[TASK on r2SCAN geometries] Ta-doped InGaZnO4 (R3m, 6.25% of Ga sites, 7.7×10²⁰ cm⁻³), periodically doped crystal, Ga and Zn segregated by layer, neutral dopants, cell held at the pristine r2SCAN size and shape, no spin-orbit interaction (remark: not checked against measurements): mean energy of the third-lowest Ta d level in the conduction band (above the valence band edge) = 5.02 eV, bottom of the third-lowest Ta d level in the conduction band (above the valence band edge) = 4.96 eV, top of the third-lowest Ta d level in the conduction band (above the valence band edge) = 5.11 eV, filling of the third-lowest Ta d level in the conduction band = 0.0 %, share on Ta of the third-lowest Ta d level in the conduction band = 56 %